First-principles data

Crystal, Space group, Functional, Formation energy [eV/atom]
Ba6N3Br2Cl, P-3m1, r2SCAN+rVV10, -1.6